Simulation summary

When CAsF₅N₂OSe₂ (space group P2₁/c, No. 14) is calculated with r²SCAN+rVV10, the CBM effective mass is 3.77 m0.
When Al2Se3 (space group Pna21) (-0.8% uniaxial strain along [100]) is calculated with PBEsol (remark: doubtful), the CBM effective mass is 0.14 m0.
When C<sub>4</sub>H<sub>9</sub>N<sub>5</sub> (space group C2/c) (biaxial ε<sub>∥</sub> = -0.5%, (001) plane) is calculated with rVV10, the CBM effective mass is 4.04 m0.
When RbAu<sub>2</sub>PSe<sub>4</sub> (space group I222) (+2.25% (001) biaxial strain, out-of-plane dimension fixed) is calculated with r2SCAN (remark: doubtful), the CBM effective mass is 0.38 m0.
We ran PBEsol+D3(BJ) on CH6BF4N3 (space group R3m) (at 3 GPa) and found that its CBM effective mass is 2.03 m0.
When SrSn<sub>3</sub>Ti<sub>4</sub>O<sub>12</sub> (space group Amm2) (under uniaxial strain of -1% in the [010] direction) is calculated with PBEsol (remark: doubtful), the CBM effective mass is 1.15 m0.
When Ba2Sr4N3H3 (space group C2/m) (+1% biaxial strain in the (010) plane) is calculated with r2SCAN, the CBM effective mass is 0.60 m0.
We ran PBEsol+D3(BJ) on C3H2F6O4S2 (space group P21) (remark: doubtful) and found that its CBM effective mass is 5.49 m0.